Simulation summary

Within HISS, a near-interface carbon interstitial in SiO₂/4H-SiC(1-100) (1.1 Å into the amorphous SiO2 from interface 1, bonded to 1 C + 1 O at charge +2, bonded to 1 O + 2 Si at charge -2) (remark: one site in one model; includes a wider rearrangement of the stack; the same calculation in HSE06 missed its lab check) is found to have a (0/-1) charge transition level above the VBM of 4H-SiC of 2.80 eV.